Relaxed structures from a DFT study of an N vacancy near the interface of Si3N4 on Si(111)

They can include metastable forms and reference structures, such as a clean host or a free molecule. Learned potentials proposed many of the starting structures, and made any amorphous part.

A periodic cell (H25N82Si172, charge +1), relaxed in r2SCAN:
279
Lattice="11.5491 0 0 0 13.3358 0 -0.9832 0.6514 26.3475" pbc="T T T"
Si 1.593 3.36 0.521
Si 7.413 6.503 0.467
Si 11.124 6.673 0.475
Si 11.229 0.291 0.714
Si 5.269 3.554 0.726
Si 3.588 6.869 0.666
Si 1.81 10.157 0.662
Si 3.5 0.172 0.773
Si 5.684 10.202 0.759
Si 9.321 10.219 0.929
Si 9.329 3.373 0.999
Si 7.503 0.168 1.138
Si 1.603 5.657 1.234
Si 11.322 8.986 1.265
Si 7.472 8.841 1.404
Si 3.691 9.072 1.478
Si 1.581 12.378 1.479
Si 3.469 2.361 1.596
Si 7.253 2.452 1.61
Si 5.446 5.718 1.551
Si 9.306 5.652 1.598
Si 5.471 12.404 1.566
Si 11.303 2.383 1.722
Si 9.44 12.402 1.797
Si 1.65 5.67 3.699
Si 11.324 9 3.717
Si 3.634 9.04 3.833
Si 7.449 8.969 3.802
Si 3.548 2.37 3.932
Si 7.378 2.407 3.947
Si 5.509 5.728 3.907
Si 9.345 5.7 3.936
Si 1.631 12.379 3.855
Si 5.487 12.406 3.901
Si 11.296 2.365 4.031
Si 9.425 12.38 4.076
Si 1.686 7.892 4.542
Si 3.557 4.603 4.64
Si 9.398 7.937 4.622
Si 7.422 11.238 4.6
Si 3.571 11.263 4.612
Si 1.66 1.238 4.748
Si 5.48 1.278 4.721
Si 9.321 1.291 4.749
Si 7.415 4.61 4.722
Si 11.301 4.61 4.669
Si 5.523 7.94 4.682
Si 11.33 11.198 4.676
Si 1.69 7.902 6.931
Si -0.263 4.596 7.029
Si 3.584 4.588 7.021
Si 5.516 7.946 7.031
Si 9.381 7.932 6.982
Si -0.234 11.264 7.012
Si 3.59 11.27 6.955
Si 7.415 11.27 6.972
Si 1.673 1.259 7.091
Si 5.511 1.277 7.063
Si 9.333 1.275 7.095
Si 7.442 4.606 7.061
Si 1.685 10.139 7.708
Si 9.355 10.168 7.7
Si 1.651 3.499 7.847
Si -0.237 6.817 7.758
Si 3.6 6.797 7.79
Si 7.438 6.833 7.785
Si 5.498 10.18 7.79
Si -0.27 13.504 7.835
Si 3.607 13.463 7.801
Si 5.527 3.499 7.855
Si 9.354 3.487 7.872
Si 7.404 13.479 7.866
Si 1.685 10.179 10.027
Si 9.358 10.175 10.019
Si -0.23 6.811 10.103
Si 7.423 6.825 10.13
Si 3.631 13.461 10.133
Si 1.647 3.512 10.221
Si 5.57 3.494 10.234
Si 9.346 3.472 10.245
Si 3.625 6.774 10.152
Si 5.5 10.186 10.151
Si -0.261 13.547 10.203
Si 7.402 13.478 10.258
Si -0.251 9.072 10.705
Si 3.61 2.357 10.834
Si 3.556 9.017 10.794
Si 7.453 9.065 10.814
Si 9.359 5.735 10.865
Si 1.687 12.396 10.861
Si 9.372 12.358 10.876
Si 1.684 5.748 11.002
Si -0.277 2.437 11.112
Si 5.552 5.707 11.07
Si 5.475 12.358 11.107
Si 7.446 2.342 11.163
Si -0.272 9.082 12.992
Si 3.607 2.36 13.131
Si 3.476 9.042 13.095
Si 7.409 9.084 13.127
Si 9.36 5.814 13.183
Si 9.381 12.339 13.198
Si 1.664 12.473 13.193
Si 1.778 5.806 13.391
Si -0.291 2.579 13.543
Si 5.599 5.712 13.496
Si 5.405 12.325 13.545
Si 7.474 2.307 13.64
Si 5.441 8.054 13.895
Si 9.367 8.055 13.869
Si -0.193 11.256 13.871
Si 1.669 1.382 14.036
Si 7.448 11.242 14.014
Si 3.645 4.492 14.084
Si 1.536 8.061 14.054
Si 3.383 11.131 14.102
Si -0.251 5.042 14.196
Si 9.547 1.07 14.269
Si 5.316 1.22 14.335
Si 7.635 4.665 14.32
N 5.365 8.582 15.534
H 7.638 11.026 15.485
N 9.675 8.241 15.593
N 0.166 11.226 15.614
N 1.957 1.496 15.748
N 3.543 3.923 15.705
N 3.002 10.447 15.732
H 7.089 2.2 15.783
N -0.548 5.894 15.812
N 1.041 8.43 15.785
N 9.882 13.599 15.834
N 8.07 4.855 16.022
H 9.368 9.14 15.955
N 4.776 1.254 16.072
H 6.073 8.187 16.15
Si 3.35 2.283 16.32
Si -0.425 7.63 16.3
Si 1.349 10.103 16.288
H 1.532 0.829 16.396
Si 4.338 9.566 16.471
H -0.325 3.216 16.629
Si 9.697 5.05 16.617
Si -0.562 12.409 16.633
N 7.144 2.304 16.796
N 10.249 3.424 16.811
N 7.087 13.058 17.237
Si 8.803 13.386 17.17
Si 7.094 3.99 17.256
Si 4.034 4.448 17.29
Si 5.959 1.182 17.36
H 3.314 7.624 17.413
N 5.301 10.635 17.404
H 3.499 12.481 17.446
N 5.635 4.681 17.541
H 8.165 7.913 17.532
N 9.694 11.925 17.647
H 2.033 5.606 17.703
N 3.681 8.537 17.672
N 0.656 13.068 17.726
N 3.275 2.923 17.906
Si 6.659 11.522 17.934
N 1.026 10.399 18.005
N 2.978 5.609 18.071
N 9.55 5.848 18.147
N 10.842 8.175 18.053
H 0.3 0.555 18.207
Si 9.634 2.752 18.247
N 9.411 1.073 18.403
Si 9.255 7.475 18.392
N 3.238 12.148 18.372
N 7.875 10.382 18.529
N 8.164 3.644 18.634
Si 1.588 11.945 18.657
H 10.085 5.42 18.895
Si 4.47 11.068 18.913
N 5.151 1.437 19.02
Si 0.113 9.352 19.021
H 0.147 3.577 19.096
Si 9.273 11.235 19.121
Si 4.405 8.601 19.199
N -0.593 2.946 19.377
N 6.077 8.232 19.421
N 5.853 12.022 19.373
H 7.359 1.085 19.509
Si 3.794 2.59 19.457
Si 7.337 9.325 19.708
Si 3.139 5.694 19.771
Si 8.72 0.687 19.909
H 1.652 1.854 19.908
N 8.442 7.83 19.997
N 10.392 10.187 20.008
Si 5.613 13.534 20.124
Si 7.78 4.208 20.166
N 3.696 7.348 20.151
N 4.074 4.23 20.284
N 6.609 5.461 20.325
N 8.623 12.348 20.29
N 1.246 9.043 20.354
N 1.6 11.965 20.41
N 2.476 1.968 20.496
Si 6.781 7.075 20.48
N 1.595 6.158 20.619
H 9.053 7.901 20.818
N 9.271 4.53 20.937
Si 2.214 7.743 20.902
Si 10.384 3.186 20.95
N 9.2 1.835 21.125
N 6.762 3.236 21.218
Si 5.512 4.435 21.241
N 7.146 10.005 21.252
Si 1.381 10.505 21.326
N 4.437 12.97 21.268
N 6.658 0.588 21.529
Si 2.852 12.512 21.574
Si 7.762 11.619 21.722
N 0.305 3.923 21.751
Si 10.251 10.137 21.783
Si 7.638 1.962 21.941
Si 0.628 5.572 21.894
Si 2.109 1.925 22.202
N 6.501 7.404 22.166
N 2.837 10.856 22.216
Si 9.423 5.045 22.525
N 10.682 6.249 22.49
N 0.21 10.44 22.523
N 2.634 8.142 22.569
Si 6.603 9.015 22.59
N 9.157 11.212 22.582
Si 5.541 13.156 22.575
N 9.63 8.745 22.759
Si 3.559 9.514 22.779
N 2.458 13.621 22.77
N 5.176 5.012 22.88
N 6.559 11.906 23.057
N 0.644 1.943 23.18
N 3.364 2.672 23.231
H 2.481 5.339 23.238
N 8.044 5.519 23.316
N 5.095 9.53 23.271
N 9.983 3.662 23.441
N 1.561 5.759 23.372
Si 6.45 6.134 23.394
Si 0.135 3.553 23.488
N 7.846 1.91 23.639
Si 10.435 7.484 23.659
Si 8.942 9.98 23.787
Si 1.845 7.388 23.942
N 5.005 0.607 24
Si 3.33 1.061 24.029
Si 4.405 3.842 24.001
N 7.34 9.569 24.101
N 0.37 8.194 24.215
Si 0.21 9.947 24.192
Si 6.03 10.711 24.176
Si 6.398 1.564 24.552
Si 9.147 2.68 24.581
N 5.666 3.036 24.847
Si 0.608 1.711 24.893
N 10.199 10.225 24.899
H 1.807 11.541 24.927
Si 8.332 5.693 25.008
H 3.856 7.275 25.048
N 9.653 6.869 25.13
N 0.661 3.472 25.18
H 6.363 3.711 25.16
N 6.709 6.451 25.156
N 10.368 1.462 25.334
N 2.902 7.55 25.258
N 1.214 10.792 25.262
H 10.174 11.144 25.324
H 5.028 12.316 25.313
N 2.183 0.965 25.371
N 3.804 4.601 25.404
H 2.948 5.139 25.396
N 5.086 11.305 25.433
N 8.521 4.029 25.595
H 7.709 13.36 25.586
H 8.139 11.272 25.841
N 7.099 0.787 25.852

A periodic cell (H25N82Si172, charge +1), relaxed in r2SCAN:
279
Lattice="11.5491 0 0 0 13.3358 0 -0.9832 0.6514 26.3475" pbc="T T T"
Si 1.609 3.357 0.498
Si 7.416 6.501 0.465
Si 11.129 6.678 0.455
Si 3.59 6.889 0.625
Si 11.226 0.291 0.72
Si 5.272 3.574 0.711
Si 1.795 10.162 0.652
Si 3.5 0.165 0.763
Si 5.681 10.202 0.777
Si 9.321 10.223 0.928
Si 9.337 3.371 0.996
Si 7.5 0.175 1.142
Si 1.614 5.659 1.197
Si 11.32 8.988 1.263
Si 7.475 8.842 1.409
Si 5.439 5.734 1.543
Si 3.679 9.079 1.477
Si 1.577 12.377 1.487
Si 3.481 2.359 1.576
Si 7.257 2.463 1.615
Si 9.315 5.654 1.589
Si 5.47 12.406 1.578
Si 11.316 2.39 1.714
Si 9.437 12.404 1.804
Si 1.656 5.674 3.679
Si 11.321 9.001 3.722
Si 3.631 9.041 3.833
Si 7.449 8.969 3.809
Si 3.553 2.372 3.92
Si 5.509 5.732 3.902
Si 9.348 5.701 3.932
Si 1.626 12.377 3.869
Si 5.485 12.406 3.916
Si 7.382 2.41 3.954
Si 11.3 2.365 4.024
Si 9.422 12.378 4.087
Si 1.685 7.891 4.543
Si 3.558 4.605 4.635
Si 9.397 7.936 4.629
Si 7.42 11.235 4.617
Si 3.568 11.259 4.626
Si 1.665 1.24 4.746
Si 5.481 1.282 4.726
Si 7.415 4.616 4.726
Si 11.307 4.611 4.659
Si 5.521 7.941 4.686
Si 11.325 11.192 4.701
Si 9.325 1.292 4.753
Si 1.688 7.897 6.937
Si -0.26 4.594 7.023
Si 3.584 4.588 7.022
Si 5.513 7.943 7.038
Si 9.376 7.927 6.994
Si -0.246 11.246 7.049
Si 3.588 11.26 6.973
Si 7.409 11.262 6.992
Si 1.676 1.255 7.09
Si 5.509 1.28 7.07
Si 9.334 1.271 7.101
Si 7.44 4.611 7.072
Si 1.686 10.127 7.738
Si 9.334 10.149 7.75
Si 1.651 3.496 7.846
Si -0.239 6.811 7.763
Si 3.598 6.797 7.802
Si 7.433 6.838 7.81
Si 5.496 10.169 7.818
Si -0.267 13.498 7.84
Si 3.608 13.458 7.805
Si 5.526 3.503 7.868
Si 9.355 3.486 7.871
Si 7.401 13.477 7.871
Si -0.234 6.802 10.108
Si 9.317 10.141 10.084
Si 1.687 10.158 10.066
Si 3.634 13.449 10.136
Si 1.648 3.506 10.22
Si 9.348 3.467 10.246
Si 3.622 6.772 10.17
Si 7.412 6.829 10.163
Si 5.493 10.174 10.187
Si -0.256 13.537 10.207
Si 5.564 3.496 10.253
Si 7.396 13.473 10.262
Si -0.263 9.057 10.727
Si 3.606 2.343 10.833
Si 9.354 5.729 10.871
Si 3.564 9.003 10.86
Si 7.402 9.04 10.95
Si 1.693 12.384 10.871
Si 9.369 12.351 10.865
Si 1.681 5.74 11.008
Si -0.272 2.43 11.111
Si 5.544 5.712 11.1
Si 5.474 12.351 11.127
Si 7.445 2.34 11.162
Si -0.297 9.059 13.012
Si 3.606 2.331 13.129
Si 9.36 5.809 13.186
Si 3.482 9.02 13.178
Si 9.385 12.341 13.177
Si 1.669 12.452 13.204
Si 7.323 9.052 13.31
Si 1.782 5.797 13.396
Si -0.28 2.575 13.54
Si 5.591 5.699 13.536
Si 7.477 2.303 13.634
Si 5.407 12.309 13.57
Si 9.339 8.043 13.907
Si -0.2 11.244 13.852
Si 1.67 1.359 14.049
Si 7.467 11.263 14.043
Si 3.645 4.463 14.072
Si 1.524 8.049 14.081
Si 3.383 11.117 14.15
Si 9.547 1.077 14.242
Si -0.246 5.037 14.194
Si 5.344 7.986 14.166
Si 5.326 1.204 14.332
Si 7.642 4.663 14.324
H 7.736 11.133 15.51
N 9.68 8.228 15.622
N 0.15 11.22 15.598
N 3.576 3.886 15.684
N 1.982 1.461 15.757
H 7.028 2.271 15.762
N -0.542 5.894 15.8
N 1.046 8.415 15.818
N 2.973 10.416 15.785
N 9.888 13.617 15.805
N 5.006 8.255 15.896
N 8.088 4.875 16.02
H 9.37 9.124 15.986
N 4.797 1.234 16.069
Si 3.374 2.262 16.309
Si -0.421 7.612 16.316
Si 1.315 10.101 16.293
H 1.441 0.922 16.438
H 5.553 7.67 16.527
Si 9.712 5.057 16.61
Si 4.351 9.677 16.577
Si -0.59 12.405 16.596
H -0.292 3.258 16.656
N 7.133 2.353 16.774
N 10.27 3.436 16.808
N 5.391 11.012 16.878
Si 7.102 4.025 17.249
Si 8.835 13.438 17.155
Si 4.042 4.432 17.266
H 3.214 12.977 17.307
N 7.146 13.143 17.257
Si 5.984 1.208 17.356
N 5.643 4.737 17.497
H 8.15 7.889 17.547
H 2.584 6.333 17.582
N 9.656 11.927 17.601
N 0.554 13.11 17.724
Si 6.715 11.564 17.798
N 3.335 2.894 17.894
N 2.906 5.489 18.038
N 1.006 10.426 17.997
N 9.575 5.848 18.145
N 10.843 8.178 18.056
N 3.119 12.397 18.135
H 0.085 0.519 18.237
Si 9.66 2.78 18.251
N 3.923 9.633 18.343
Si 4.411 11.34 18.318
N 9.463 1.095 18.394
Si 9.264 7.472 18.389
N 7.835 10.369 18.483
N 8.171 3.648 18.628
Si 1.538 12.003 18.609
H 10.194 5.459 18.849
N 5.175 1.408 19.022
Si 0.097 9.371 19.013
H 0.162 3.61 19.126
Si 9.246 11.234 19.077
N 5.735 11.972 19.194
N -0.58 2.973 19.389
H 7.394 1.15 19.499
Si 3.805 2.549 19.453
N 6.106 8.178 19.45
Si 4.469 8.534 19.477
Si 3.064 5.586 19.72
Si 7.337 9.335 19.707
Si 8.734 0.693 19.878
H 1.657 1.797 19.879
N 3.598 7.229 19.999
N 8.469 7.836 20.003
N 10.364 10.199 19.977
Si 5.593 13.451 20.077
Si 7.779 4.166 20.171
N 8.596 12.345 20.231
N 4.065 4.185 20.264
N 6.623 5.432 20.34
N 1.226 9.028 20.331
N 1.639 11.95 20.35
N 2.469 1.952 20.475
Si 6.861 7.038 20.512
N 1.537 6.1 20.593
Si 2.157 7.683 20.847
H 9.091 7.929 20.815
H 4.317 9.398 20.846
Si 10.387 3.171 20.965
N 9.258 4.498 20.951
N 9.214 1.808 21.124
N 6.735 3.174 21.196
Si 5.503 4.405 21.231
N 7.123 10.035 21.233
N 4.45 12.928 21.243
Si 1.39 10.503 21.303
N 6.712 13.791 21.485
Si 2.856 12.487 21.556
Si 7.733 11.68 21.715
N 0.309 3.902 21.777
Si 10.234 10.173 21.757
Si 7.639 1.906 21.917
Si 0.614 5.557 21.915
Si 2.094 1.919 22.185
N 6.529 7.402 22.168
N 2.82 10.86 22.22
Si 3.705 9.484 22.408
Si 9.413 5.026 22.532
N 10.66 6.239 22.48
N 2.692 8.124 22.458
N 0.196 10.481 22.478
Si 6.623 9.024 22.595
N 9.134 11.243 22.558
Si 5.533 13.119 22.563
N 9.62 8.771 22.733
N 2.474 13.624 22.731
N 5.178 4.998 22.864
N 6.533 11.882 23.084
N 0.626 1.899 23.172
N 3.342 2.678 23.225
H 2.46 5.331 23.271
N 8.035 5.501 23.319
N 5.097 9.496 23.27
N 9.967 3.633 23.437
N 1.561 5.798 23.366
Si 6.447 6.123 23.399
Si 0.114 3.506 23.493
N 7.824 1.881 23.62
Si 10.438 7.501 23.626
Si 8.941 10.009 23.773
Si 1.885 7.441 23.864
N 4.997 0.605 23.96
Si 3.32 1.056 24.007
Si 4.395 3.843 23.995
N 0.387 8.222 24.121
N 7.349 9.573 24.107
Si 0.221 9.974 24.151
Si 5.996 10.679 24.184
Si 6.38 1.543 24.541
Si 9.127 2.657 24.577
Si 0.603 1.675 24.887
N 5.628 3 24.851
N 10.214 10.253 24.869
Si 8.338 5.692 25.006
H 3.882 7.765 24.994
H 2.085 11.2 24.999
N 9.66 6.88 25.108
N 0.655 3.442 25.166
H 6.3 3.678 25.208
N 6.715 6.451 25.155
N 2.907 7.588 25.218
N 10.352 1.441 25.332
H 3.28 5.487 25.348
N 1.189 10.809 25.258
H 10.192 11.17 25.298
H 5.024 12.3 25.324
N 2.187 0.953 25.361
N 3.855 4.656 25.392
N 5.065 11.288 25.446
N 8.516 4.018 25.59
H 7.689 13.346 25.59
N 7.08 0.777 25.849
H 8.145 11.275 25.84

A periodic cell (H25N82Si172, net moment 1 μB), relaxed in r2SCAN:
279
Lattice="11.5491 0 0 0 13.3358 0 -0.9832 0.6514 26.3475" pbc="T T T"
Si 7.409 6.496 0.462
Si 11.116 6.665 0.463
Si 1.61 3.365 0.552
Si 11.241 0.299 0.707
Si 5.282 3.545 0.73
Si 3.564 6.836 0.69
Si 1.764 10.158 0.691
Si 3.503 0.172 0.771
Si 5.681 10.205 0.752
Si 9.311 10.217 0.929
Si 9.335 3.372 1.006
Si 7.511 0.161 1.131
Si 1.583 5.651 1.265
Si 11.298 8.976 1.264
Si 7.463 8.837 1.402
Si 3.676 9.066 1.455
Si 1.581 12.384 1.492
Si 3.483 2.355 1.611
Si 7.263 2.443 1.613
Si 5.444 5.71 1.562
Si 9.302 5.65 1.6
Si 5.473 12.405 1.566
Si 11.308 2.385 1.731
Si 9.45 12.402 1.791
Si 1.641 5.67 3.717
Si 11.315 8.997 3.719
Si 3.633 9.039 3.816
Si 7.446 8.967 3.801
Si 3.554 2.37 3.944
Si 5.511 5.725 3.915
Si 9.343 5.701 3.937
Si 1.632 12.388 3.863
Si 5.488 12.406 3.9
Si 7.382 2.402 3.95
Si 11.295 2.363 4.037
Si 9.427 12.379 4.073
Si 1.684 7.897 4.544
Si 3.556 4.603 4.647
Si 9.394 7.936 4.628
Si 7.423 11.237 4.599
Si 3.571 11.261 4.609
Si 5.484 1.276 4.729
Si 7.416 4.606 4.726
Si 11.293 4.607 4.68
Si 5.52 7.941 4.681
Si 11.332 11.198 4.677
Si 1.662 1.242 4.759
Si 9.323 1.287 4.756
Si 1.69 7.905 6.933
Si 3.584 4.589 7.027
Si 11.284 4.595 7.037
Si 5.514 7.947 7.031
Si 9.379 7.932 6.987
Si -0.233 11.264 7.014
Si 3.592 11.269 6.953
Si 7.416 11.27 6.972
Si 1.674 1.261 7.1
Si 5.514 1.276 7.069
Si 9.333 1.273 7.102
Si 7.443 4.604 7.065
Si 1.687 10.141 7.712
Si 9.356 10.168 7.705
Si -0.237 6.818 7.761
Si 3.599 6.799 7.794
Si 7.436 6.833 7.789
Si 5.5 10.18 7.794
Si -0.268 13.502 7.842
Si 3.609 13.462 7.805
Si 1.65 3.501 7.856
Si 5.528 3.499 7.861
Si 9.353 3.485 7.88
Si 7.406 13.477 7.873
Si 1.688 10.18 10.031
Si 9.359 10.175 10.024
Si -0.228 6.813 10.105
Si 7.423 6.825 10.133
Si 3.634 13.46 10.136
Si 1.648 3.513 10.228
Si 5.571 3.494 10.24
Si 3.626 6.775 10.156
Si 5.502 10.187 10.155
Si -0.259 13.546 10.209
Si 9.347 3.471 10.252
Si 7.404 13.477 10.264
Si -0.249 9.073 10.71
Si 3.611 2.356 10.839
Si 3.558 9.018 10.801
Si 7.454 9.064 10.821
Si 9.36 5.736 10.869
Si 1.69 12.397 10.869
Si 9.374 12.357 10.883
Si 1.685 5.75 11.007
Si -0.275 2.436 11.12
Si 5.552 5.708 11.075
Si 5.477 12.358 11.115
Si 7.447 2.342 11.17
Si -0.268 9.083 12.997
Si 3.61 2.359 13.136
Si 3.479 9.043 13.103
Si 7.411 9.084 13.135
Si 9.363 5.816 13.186
Si 9.386 12.34 13.204
Si 1.669 12.473 13.201
Si 1.778 5.809 13.395
Si 5.6 5.713 13.5
Si 7.477 2.307 13.646
Si -0.288 2.579 13.55
Si 5.407 12.325 13.553
Si 5.442 8.054 13.905
Si 9.372 8.058 13.876
Si -0.188 11.256 13.878
Si 1.673 1.383 14.045
Si 7.452 11.243 14.018
Si 3.645 4.493 14.086
Si 1.539 8.063 14.063
Si 3.386 11.13 14.114
Si -0.249 5.044 14.203
Si 9.55 1.069 14.278
Si 5.317 1.221 14.342
Si 7.637 4.668 14.322
N 5.361 8.569 15.546
H 7.645 11.026 15.487
N 9.683 8.242 15.596
N 0.173 11.225 15.615
N 3.539 3.927 15.704
N 3.005 10.442 15.737
N 1.962 1.496 15.755
H 7.076 2.206 15.78
N -0.547 5.894 15.815
N 1.045 8.43 15.789
N 9.885 13.592 15.834
N 8.069 4.863 16.021
H 9.363 9.132 15.969
N 4.78 1.258 16.074
H 6.049 8.15 16.168
Si 3.355 2.287 16.326
Si -0.42 7.63 16.313
Si 1.354 10.102 16.301
H 1.537 0.83 16.405
Si 4.342 9.565 16.487
H -0.333 3.217 16.633
Si 9.696 5.05 16.619
Si -0.553 12.405 16.64
N 7.139 2.311 16.792
N 10.234 3.417 16.789
N 7.089 13.058 17.233
Si 8.807 13.373 17.173
Si 7.089 3.997 17.253
Si 4.03 4.458 17.292
Si 5.963 1.184 17.368
H 3.328 7.622 17.428
N 5.303 10.645 17.402
N 5.633 4.698 17.523
H 8.186 7.909 17.535
H 3.498 12.466 17.457
N 9.701 11.918 17.648
H 2.033 5.618 17.716
N 3.685 8.539 17.685
N 0.665 13.071 17.723
N 3.283 2.931 17.907
Si 6.658 11.526 17.942
N 1.022 10.4 18.008
N 2.982 5.622 18.073
N 10.855 8.166 18.058
H 0.293 0.549 18.21
Si 9.62 2.748 18.233
N 9.557 5.841 18.15
N 9.407 1.069 18.398
Si 9.267 7.47 18.408
N 3.236 12.137 18.383
N 7.879 10.383 18.526
N 8.156 3.646 18.628
Si 1.585 11.945 18.677
H 10.068 5.395 18.904
Si 4.472 11.06 18.928
N 5.157 1.444 19.017
Si 0.133 9.339 19.038
H 0.154 3.557 19.067
Si 9.281 11.226 19.126
Si 4.412 8.612 19.217
N -0.605 2.95 19.348
N 6.087 8.23 19.411
N 5.851 12.031 19.374
H 7.365 1.088 19.509
Si 3.801 2.606 19.462
Si 7.343 9.324 19.707
Si 3.147 5.715 19.777
Si 8.722 0.682 19.911
H 1.694 1.754 19.919
N 8.449 7.827 20.001
N 10.399 10.174 20.006
Si 5.607 13.54 20.131
Si 7.773 4.205 20.164
N 3.72 7.352 20.167
N 4.082 4.241 20.279
N 6.61 5.462 20.322
N 8.629 12.344 20.288
N 1.271 9.031 20.351
N 1.566 11.983 20.416
N 2.492 1.998 20.501
Si 6.778 7.077 20.481
N 1.615 6.175 20.62
H 9.052 7.903 20.829
Si 10.391 3.189 20.927
N 9.26 4.517 20.935
Si 2.257 7.757 20.959
N 9.21 1.835 21.12
N 6.76 3.234 21.216
Si 5.515 4.437 21.244
N 7.143 10.006 21.243
Si 1.418 10.494 21.322
N 4.434 12.995 21.274
N 6.666 0.594 21.529
Si 2.86 12.469 21.593
N 0.274 3.933 21.709
Si 7.769 11.605 21.725
Si 0.599 5.574 21.835
Si 10.273 10.128 21.786
Si 7.648 1.964 21.939
N 2.891 10.812 22.12
Si 2.143 1.927 22.206
N 6.499 7.405 22.161
N 10.662 6.269 22.446
Si 9.427 5.045 22.519
N 0.235 10.404 22.524
N 2.619 8.103 22.62
Si 6.539 9.028 22.575
N 9.172 11.206 22.574
Si 5.551 13.151 22.572
N 9.627 8.739 22.749
N 2.462 13.622 22.77
N 5.187 5.008 22.885
N 6.572 11.906 23.058
N 0.7 2.031 23.193
N 3.405 2.669 23.227
Si 3.396 9.578 23.166
H 2.381 5.228 23.283
N 8.04 5.509 23.311
N 5.066 9.546 23.261
N 1.466 5.67 23.376
Si 6.451 6.143 23.388
Si 0.196 3.655 23.504
N 10.026 3.714 23.479
N 7.873 1.924 23.638
Si 10.421 7.48 23.644
Si 8.935 9.968 23.773
Si 1.804 7.337 23.939
N 5.022 0.598 24.004
Si 3.345 1.054 24.029
Si 4.436 3.836 24.007
N 7.334 9.563 24.083
N 0.344 8.163 24.238
Si 0.213 9.925 24.202
Si 6.01 10.691 24.16
Si 6.421 1.552 24.546
Si 9.18 2.7 24.579
Si 0.636 1.757 24.894
N 5.682 3.015 24.861
N 10.191 10.216 24.896
Si 8.329 5.682 24.999
H 3.822 7.386 25.049
N 9.646 6.854 25.124
H 2.084 11.069 25.072
N 0.676 3.497 25.222
H 6.372 3.691 25.185
N 6.71 6.447 25.157
N 10.392 1.481 25.333
N 2.837 7.382 25.293
N 1.128 10.831 25.304
H 10.171 11.153 25.282
H 5.069 12.331 25.323
N 2.204 1 25.378
N 3.852 4.599 25.414
H 3.17 5.347 25.39
N 5.111 11.319 25.444
N 8.52 4.027 25.606
H 7.713 13.333 25.587
N 7.116 0.771 25.849
H 8.135 11.266 25.843
